DFT results

Task: estimate the PBEsol result for MnCo2 (P-3m1) (at 7.5 GPa).
Answer: average volume per atom 10 Å^3/atom